DFT results

## LaAgNb2O7 in I-4m2
DFT-r2SCAN results
elastic stiffness C11: 270 GPa
elastic stiffness C12: 34.5 GPa
elastic stiffness C13: 77.1 GPa
elastic stiffness C33: 119 GPa
elastic stiffness C44: 6.8 GPa
elastic stiffness C66: 61.4 GPa

## CsZn4(BO3)(PO4)2 in P2_1/m
DFT-r2SCAN results
energy separation between the two highest valence bands: 0.00 eV

## ZrMnAl5 in P4/mmm
DFT-r2SCAN results
imaginary dielectric function ε_2 (interband only) at 0.5 eV: 49
imaginary dielectric function ε_2 (interband only) at 0.75 eV: 45
imaginary dielectric function ε_2 (interband only) at 1 eV: 41
imaginary dielectric function ε_2 (interband only) at 1.25 eV: 33
imaginary dielectric function ε_2 (interband only) at 1.5 eV: 32
imaginary dielectric function ε_2 (interband only) at 2 eV: 22

## WMoS4 in Amm2
r2SCAN+rVV10 results
W 5d electron count per atom (filled states): 4.9
Mo 4d electron count per atom (filled states): 5.2
DOS-weighted average of E − E_VBM over occupied Mo 4d states: -3.67 eV
S 3p electron count per atom (filled states): 4.3
DOS-weighted average of E − E_VBM over occupied S 3p states: -4.04 eV

## CrSiF6 in P-1
r2SCAN+U results
hole effective mass at 13° from [01−1]: 14 m_e

## Ag5Zn2Al4 in C2/m
DFT-r2SCAN results
d_NN(Ag–Al): 2.67 Å
d_NN(Ag–Zn): 2.71 Å

## 2H-tungsten(IV) telluride
r2SCAN+rVV10 results
Bader volume averaged over W sites: 16.8 Å³
Bader volume averaged over Te sites: 30.1 Å³

## BiGaCr2S6 in P21/m
DFT-r2SCAN results
bulk modulus: 51 GPa

## RbNa2B6O10Cl in P2_12_12_1
r2SCAN + SOC results
r2SCAN band gap with spin-orbit coupling: 5.79 eV

## RbIn2UBr6 in R3
r2SCAN+U results
net magnetic moment μ: 0.30 μB per atom

## K3V2Br2F5 in I4/mmm
DFT-HSE06 results
theoretical smallest valence-to-conduction band separation at the same k-point: 4.29 eV

## LiAgMnCl6 in P-31c
r2SCAN+U shifted to the HSE06 gap results
n(E ⊥ c) at 589 nm: 1.53
refractive index n_c at 589 nm: 1.07